compound	symmetry	case	method	result
BaAlInPo4	I222	-	HSE06	median optical transition energy 4.250 eV
S5SeTiZr2	Cm	-2.25% biaxial strain in the (001) plane, other dimensions held	r²SCAN+D3(BJ)	median optical transition energy 3.027 eV; ΔE vs. the undeformed cell 8.289 meV atom⁻¹; average in-plane stress (σxx + σyy)/2 (tensile > 0) -2.668 GPa
thallium zinc fluoride Tl2ZnF4	I4/mmm	+2% biaxial strain in the (001) plane, other dimensions held	r2SCAN	median optical transition energy 7.824 eV; ΔE vs. the undeformed cell 3.586 meV atom⁻¹; average in-plane stress (σxx + σyy)/2 (tensile > 0) 2.070 GPa
F6GeMg	P-31c	on the lattice of MgTiF6	r2SCAN	median optical transition energy 15.86 eV